Simulation summary

ordered MgTe0.25Se0.75 (space group R3m, #160)
functional: r2SCAN meta-GGA
powder d: 4.04 pm/V
largest d with pump and harmonic polarised alike: 5.55 pm/V
Miller ratio: 0.096 pm/V

ruthenium boride (Ru2B3) (space group P63/mmc, #194), at 300 kelvin
functional: r2SCAN meta-GGA
remark: metallic, and in good metals electrons carry most of the heat; the lattice part leaves out scattering by electrons, so may be too high
electronic thermal conductivity by Wiedemann Franz at 300 K: 140 W/(m K)
lattice thermal conductivity (a): 85 W/(m K)
lattice thermal conductivity (b): 85 W/(m K)
lattice thermal conductivity (c): 86 W/(m K)